Simulation summary

La2PtPdP2 [P-6m2], Se incorporated on the P sublattice (Se_P) (next to 3 Pd), 1 out of 8; optB86b-vdW (remark: doubtful: it includes the strain energy of another functional's geometry); substitution energy -0.01 eV
HgZnS2 [Pna21], (010) surface, 7.9 Å film; LDA (remark: doubtful: it includes the strain energy of another functional's geometry); E_surf 0.50 J m-2
RuAg2Zn5 [Fmmm], neutral Ag vacancy, 32-atom cell; rVV10; D(E) averaged from about 0.4 eV below to about 0.4 eV above EF 0.355 states/eV per atom
Nb2WB6 [R-3m]; TPSS (remark: doubtful: it includes the strain energy of another functional's geometry); E_f -0.53 eV atom⁻¹
Ca2CoCuN2 [Pmmm], neutral vacant Co site (Va_Co), 24 atoms per supercell; HSE06 (remark: doubtful); calculated largest Eg near the Fermi energy 1.377 eV
U2SbN2 [P-3m1], (11-20) facet, 5.7 Å thick film; LDA; D(E) averaged from about 0.2 eV below to about 0.2 eV above EF 2.203 states/eV per atom; electron spin polarization in an energy window around EF 86.34 %; largest local spin magnetic moment μ_spin 1.073 μB
MgAgSn [F-43m]; PET-MAD-S 1.6 (machine-learned potential); E_f -0.16 eV atom⁻¹
LaFe3B4O12 [R32], neutral vacant B site (Va_B) (site 2 of 2), 40-atom cell, chemical potentials of the pure elements; LDA (remark: not the ground state; doubtful: it includes the strain energy of another functional's geometry); E_form 6.94 eV